DFT results

chlorine on the Al sublattice at the Σ3 (111)[1-10] symmetric tilt grain boundary in RuAl with the CsCl structure, 1.62 at/nm² of solute by PBEsol + Landauer transport (remark: the same calculation in r2SCAN missed its lab check on pure metals' clean boundaries; may not be converged) -> excess specific resistance relative to the clean boundary 0.020 fΩ m², Sharvin-corrected specific resistance 1.51 fΩ m², R̄ 67.6 %, G/A (Landauer) 0.4474 ×10¹⁵ S/m²
symmetric (221)[1-10] tilt GB (Σ = 9) in CsCl-type NiAl decorated with N interstitials, 1.35 solutes per nm² of boundary by r2SCAN + Landauer transport (remark: this method missed its lab check on pure metals' clean boundaries; a lower structure may exist; may not be converged) -> excess specific resistance relative to the clean boundary 0.13 fΩ m², Sharvin-corrected specific resistance 1.25 fΩ m², R̄ 57.0 %, G/A (Landauer) 0.4562 ×10¹⁵ S/m²
Al at the Σ3 (111)[1-10] symmetric tilt grain boundary in bcc Mo, substitutional solute on the Mo site, 2.91 atoms nm⁻² by r2SCAN + Landauer transport (remark: this method missed its lab check on pure metals' clean boundaries; may not be converged) -> excess specific resistance relative to the clean boundary 0.135 fΩ m², Sharvin-corrected specific resistance 0.922 fΩ m², R̄ 52.7 %, G/A (Landauer) 0.5717 ×10¹⁵ S/m²
Ag at the Σ11 (113)[1-10] STGB in fcc Ir, substitutional solute on the Ir site, 2.72 atoms nm⁻² by LAK + Landauer transport (remark: the same calculation in r2SCAN missed its lab check on pure metals' clean boundaries; may not be converged) -> excess specific resistance relative to the clean boundary 0.221 fΩ m², Sharvin-corrected specific resistance 0.520 fΩ m², R̄ 51.1 %, G/A (Landauer) 0.9821 ×10¹⁵ S/m²
substitutional Cl on Ti sites at the (011) twin boundary in C54 TiSi$_2$, 3.53 solute atoms per nm², with a the shortest axis and c the longest by r2SCAN + Landauer transport (remark: this method missed its lab check on pure metals' clean boundaries; may not be converged) -> excess specific resistance relative to the clean boundary 1 fΩ m², Sharvin-corrected specific resistance 1.83 fΩ m², R̄ 52.8 %, G/A (Landauer) 0.2886 ×10¹⁵ S/m²
Si-site S in the (112)[1-10] symmetric tilt GB of MoSi$_2$ (C11b), 2.44 solutes per nm² of boundary by LAK + Landauer transport (remark: the same calculation in r2SCAN missed its lab check on pure metals' clean boundaries; the functionals differ widely on the added resistance; may not be converged; sensitive to the cell, as the crystal has few channels) -> excess specific resistance relative to the clean boundary 0.7 fΩ m², Sharvin-corrected specific resistance 17.1 fΩ m², R̄ 66.5 %, G/A (Landauer) 0.03895 ×10¹⁵ S/m²
interstitial H at an asymmetric Σ75 (3 -4 0)/(2 -11 10) GB in fcc Cu, 52.2°, site ranked 2 of 151 by stability with a machine-learned interatomic potential (1 = most stable), 1.04 solute atoms/nm² by r2SCAN + Landauer transport (remark: this method missed its lab check on pure metals' clean boundaries) -> excess specific resistance relative to the clean boundary 0.027 fΩ m², Sharvin-corrected specific resistance 0.222 fΩ m², R̄ 20.6 %, G/A (Landauer) 0.9272 ×10¹⁵ S/m²
interstitial O at the asymmetric 86° grain boundary (8 -9 1 5)/(4 -3 -1 -15) in hcp Ru, site ranked 3 of 143 from the most stable by a learned potential, 0.97 solute atoms per nm² by r2SCAN + Landauer transport (remark: this method missed its lab check on pure metals' clean boundaries) -> excess specific resistance relative to the clean boundary 0.017 fΩ m², Sharvin-corrected specific resistance 0.831 fΩ m², average reflection probability R for electrons incident from the (8 -9 1 5) grain 54.8 %, average reflection probability R for electrons incident from the (4 -3 -1 -15) grain 60.6 %, G/A (Landauer) 0.6943 ×10¹⁵ S/m²
H at the Σ7 (321)[-111] symmetric tilt grain boundary in fcc Rh, interstitial, 3.7 solute atoms per nm² by r2SCAN + Landauer transport (remark: this method missed its lab check on pure metals' clean boundaries; may not be converged) -> excess specific resistance relative to the clean boundary -0.013 fΩ m², Sharvin-corrected specific resistance 0.490 fΩ m², R̄ 53.1 %, G/A (Landauer) 1.084 ×10¹⁵ S/m²
W_Co substitution at the Σ11 (113)[1-10] STGB in CaF2-type CoSi$_2$, 1.07 solutes per nm² of boundary by r2SCAN + Landauer transport (remark: this method missed its lab check on pure metals' clean boundaries; may not be converged) -> excess specific resistance relative to the clean boundary -0.24 fΩ m², Sharvin-corrected specific resistance 1.74 fΩ m², R̄ 58.3 %, G/A (Landauer) 0.3342 ×10¹⁵ S/m²
Cl substituting for Al at the Σ11 (113)[1-10] symmetric tilt grain boundary in L12 Al3Sc, 0.9 solute atoms per nm² by r2SCAN + Landauer transport (remark: this method missed its lab check on pure metals' clean boundaries; may not be converged) -> excess specific resistance relative to the clean boundary 0.060 fΩ m², Sharvin-corrected specific resistance 1.80 fΩ m², R̄ 50.7 %, G/A (Landauer) 0.2819 ×10¹⁵ S/m²